DFT results

Compound	Case	Functional	Remark	Result
α-cristobalite SiO$_2$(101) with 4.9 Q3 silanols (single Si-OH) per nm²	reaction O-SiMe2(NMe2)* + H2O → O-SiMe2(OH)* + HNMe2 (co-reactant's ligand exchange; following O-H* + SiMe2(NMe2)2 → O-SiMe2(NMe2)* + HNMe2; the grafted Si is bonded to one O of the surface), periodic surface cell, 1.63 nm²	ωB97M-V//r2SCAN+rVV10 with a CCSD(T) cluster correction	not checked against measurements	ΔE$_{ads}$ before reaction (negative if bound) -0.69 eV; reaction energy ΔE, separated reactants → separated products -0.13 eV; reaction energy ΔE, separated reactants → adsorbed products (before desorption) -0.40 eV; desorption energy E$_{des}$ (gaseous product) 0.27 eV
otherwise H-covered Si(001)-2×1	reaction BH3(g) → BH2* + H* (dissociative adsorption) at the two atoms of one dimer (bare Ge and bare Ge), 2.36 nm² cell	rev-vdW-DF2//r2SCAN+rVV10	not checked against measurements	ΔE$_{ads}$ before reaction (negative if bound) -1.37 eV; ΔE$_{rxn}$ from the separated reactants to the product -1.56 eV
Si(001)-(2×1) with all other surface sites capped by H	reaction AsH3(g) → AsH2* + H* (dissociative adsorption) at the two atoms of one dimer (bare Si and bare Si), periodic surface cell, 2.36 nm²	HSE06-D3(BJ)//r2SCAN+rVV10 with a CCSD(T) cluster correction	not checked against measurements	ΔE$_{ads}$ before reaction (negative if bound) -0.80 eV; ΔE$_{rxn}$ from the separated reactants to the product -2.64 eV